When the (110) surface plane of TaP (tantalum monophosphide) in I41md (8.2 Å film) is calculated with PBEsol, the work function Φ is 4.1 eV.
We ran PBE on the (110) surface plane of HfTiN2 in P4/mmm (6.5 Å film) and found that its work function Φ is 2.4 eV.
When the (010) surface plane of HfTiSi2 in Pmc21 (15.3 Å film) is calculated with PBE, the work function Φ is 3.6 eV.
We ran PBE on a (001) film of In (about 13 Å thick, with Pd for the outermost In) and found that its work function Φ is 4.2 eV.
We ran r²SCAN on the (100) surface of LaCu2Ge2 in I4/mmm (8.5 Å film) and found that its work function Φ is 4.0 eV.
We ran PBE on the (100) surface plane of PdNiSi2 in Pmn21 (5.1 Å film) and found that its work function Φ is 4.5 eV.
When the (11-20) surface plane of CrP (chromium(III) phosphide) in P63/mmc (6.0 Å film) is calculated with PBE (remark: doubtful), the work function Φ is 4.6 eV.
When In-site Pb (next to 1 In and 3 Se) in a sheet of In3GaSe3S (8.33% Pb) is calculated with r2SCAN+rVV10 (remark: doubtful), the work function Φ is 4.8 eV.
When the (10-10) surface plane of MoP (molybdenum monophosphide) in P63/mmc (14.0 Å film) is calculated with PBE, the work function Φ is 4.8 eV.
When a two-dimensional crystal of InSbTe3 is calculated with PBEsol (remark: doubtful), the work function Φ is 5.0 eV.
We ran PBEsol on the (110) surface plane of HfCo2Si in P4/mmm (5.9 Å film) and found that its work function Φ is 4.1 eV.
When the (101) surface plane of ZrGeSb in P4/nmm (3.5 Å film) is calculated with PBEsol, the work function Φ is 4.2 eV.